With DFT (r2SCAN), we obtain for the (001) Na$_{2}$Pr$_{4}$O$_{2}$Cl$_{9}$ surface (space group P2$_{1}$/m) (Cl termination above 2 Na) an E$_{surf}$ of 0.21 J m⁻².
With DFT (r2SCAN), we obtain for the (001) ZrAu$_{2}$ surface (space group I4/mmm) (Au termination above Zr) an E$_{surf}$ of 1.67 J m⁻².
With DFT (r2SCAN), we obtain for the (112) CaAl$_{4}$ surface (space group I4/mmm) (Al termination above CaAl$_{2}$) an E$_{surf}$ of 0.74 J m⁻².
Calculations on the (001) CrB-type calcium monosilicide surface (space group Cmcm) (CaSi termination above CaSi) with DFT (r2SCAN) yield an E$_{surf}$ of 0.78 J m⁻².
With DFT (r2SCAN), we obtain for the (10-11) surface of In6WO12 (space group R-3) (ending in InO2 over In) an E$_{surf}$ of 1.23 J m⁻².
With DFT (r2SCAN), we obtain for the (001) Cu$_{2}$HgSnS$_{4}$ surface (space group I$\bar{4}$2m) (a half layer of Cu termination above 2 S) an E$_{surf}$ of 0.33 J m⁻².
With DFT (r2SCAN), we obtain for the (001) face of barium digermanide (BaGe$_{2}$) (space group Pnma) (Ba termination above 2 Ge) an E$_{surf}$ of 0.45 J m⁻².
With r2SCAN+rVV10, we obtain for the (100) C$_{12}$H$_{6}$Br$_{2}$Cu$_{2}$FeN$_{8}$ surface (space group C2/c) (Cu termination above C) an E$_{surf}$ of 0.24 J m⁻².
With DFT (r2SCAN), we obtain for the (101) surface of Sc2HfAlC (space group P4/mmm) (ending in half a plane of ScHf over ScAlC) an E$_{surf}$ of 2.33 J m⁻².
Calculations on the (101) Al$_{4}$CON$_{2}$ surface (space group I$\bar{4}$2m) (a half layer of O termination above Al) with DFT (r2SCAN) yield an E$_{surf}$ of 2.79 J m⁻².
Calculations on the (001) surface of ScPd2Sn2 (space group Pmmn) (ending in half a plane of Sn over Pd) with DFT (r2SCAN) yield an E$_{surf}$ of 1.09 J m⁻².
Calculations on the (001) surface of La2Ni5B4 (space group C2/m) (ending in half a plane of Ni over La) with DFT (r2SCAN) yield an E$_{surf}$ of 1.32 J m⁻².